DFT results

Task: estimate the r²SCAN result for the (0001) surface of PtAu2 in P-3m1 (14.1 Å film).
Answer: workfunction 5.35 eV

Q: What does PBEsol give for an IrTe$_5$(010) slab in C2/m (6.1 Å thick film)?
A: The workfunction is 4.76 eV.

Q: What does HISS give for a Ca$_2$Mg$_3$Y(110) slab in P4/mmm (10.8 Å thick film)?
A: The workfunction is 3.32 eV.

Task: estimate the HSE06 result for the (100) surface of CaRh2Al2 in P4/mbm (3.7 Å film).
Answer: workfunction 4.06 eV

Q: What does PBEsol give for a Nb$_2$Si(100) slab in I4/mcm (12.3 Å thick film)?
A: The workfunction is 3.77 eV.

Q: What does rev-vdW-DF2 give for a Ta$_3$MoSi$_2$(110) slab in Fmm2 (8.7 Å thick film)?
A: The workfunction is 4.27 eV.

Q: What does BEEF-vdW give for a Ba$_2$CaFeO$_6$(110) slab in Fm$\bar{3}$m (11.5 Å thick film)?
A: The workfunction is 5.21 eV.

Q: What does r²SCAN give for a (110) surface slab of VIr$_8$ (approx. thickness: 11 Å, orientation: {100} (parent cubic basis), substitution: Rh for outermost Ir)?
A: The workfunction is 4.79 eV.